## MnPd2In (space group Fm-3m), +0.75% biaxial strain in the (001) plane
MACE-MPA-0 (machine-learned potential) results
remark: without LO-TO splitting
maximum zone-center phonon frequency (no LO-TO splitting): 159 cm⁻¹

## hafnium disilicide (space group P6_222)
HISS results
remark: without LO-TO splitting
maximum zone-center phonon frequency (no LO-TO splitting): 366 cm⁻¹

## ordered Sn0.6Ge0.2Si0.2 (space group R3m), [1-100]–[0001] shear strain: +1.8%
DFT-PBEsol results
remark: without LO-TO splitting
maximum zone-center phonon frequency (no LO-TO splitting): 353 cm⁻¹

## AsLiO4Zn (space group I-4)
AM05 results
remark: without LO-TO splitting
maximum zone-center phonon frequency (no LO-TO splitting): 744 cm⁻¹